Simulation summary

formula  case  method  distance from the Ga atom to its nearest neighbour, Se (charge 0) [Å]  displacement of the Ga atom from the lattice site (charge 0) [Å]  distance from the Ga atom to its nearest neighbour, Se (charge -2) [Å]  displacement of the Ga atom from the lattice site (charge -2) [Å]
alpha-arsenic selenide  Ga_As defect, on the 4e site with 3 Se neighbours at a mean 2.42 Å  r2SCAN+rVV10  2.38  0.53  2.60  0.25